DFT results

Calculations on ordered Mg0.5Hg0.5Se in I-42d, no. 122 with DD-RSH-CAM with spin-orbit coupling yield a calculated DD-RSH-CAM direct–fundamental gap difference Eg,dir − Eg of 0.00 eV. Calculations on NbSb3O7 in P-1 with DD-RSH-CAM with spin-orbit coupling yield a calculated DD-RSH-CAM direct–fundamental gap difference Eg,dir − Eg of 0.05 eV. With DD-RSH-CAM with spin-orbit coupling, we obtain for K2As2P in Fmmm, no. 69 a calculated DD-RSH-CAM direct–fundamental gap difference Eg,dir − Eg of 0.00 eV. Calculations on ordered MgTe0.5Se0.5 in R3m, no. 160 with DD-RSH-CAM with spin-orbit coupling yield a calculated DD-RSH-CAM direct–fundamental gap difference Eg,dir − Eg of 0.00 eV. Calculations on BiGaTeO6 in P312, no. 149 with DD-RSH-CAM with spin-orbit coupling yield a calculated DD-RSH-CAM direct–fundamental gap difference Eg,dir − Eg of 0.03 eV. Calculations on Li2HfO3 in Cmmm, no. 65 with DD-RSH-CAM with spin-orbit coupling yield a calculated DD-RSH-CAM direct–fundamental gap difference Eg,dir − Eg of 0.46 eV. With DD-RSH-CAM, we obtain for Mg2PN3 in Cmc2_1, no. 36 a calculated DD-RSH-CAM direct–fundamental gap difference Eg,dir − Eg of 0.86 eV. Calculations on Cu2ZnSiTe2S2 in C2, no. 5 with DD-RSH-CAM with spin-orbit coupling yield a calculated DD-RSH-CAM direct–fundamental gap difference Eg,dir − Eg of 0.00 eV.